With harmonic transition-state theory on RPBE//rev-vdW-DF2, we obtain for the reaction HCOOH* → COOH* + H* on Ru(0001) precovered with 1.3 dmbd per nm² (1.59 nm² cell, dmbd: 2,3-dimethylbutadiene) a log10 k_fwd (s⁻¹) at 200 °C of 6.9, a log10 k_fwd (s⁻¹) at 300 °C of 7.8, a log10 k_fwd (s⁻¹) at 400 °C of 8.5 and a common logarithm of the rate constant of the back reaction in s⁻¹ per site, at 300 °C and unit coverages of 2.0.